r²SCAN run on Ag₅Al₆ (space group No. 12) finished: shear modulus = 41 GPa, Young's modulus E = 108 GPa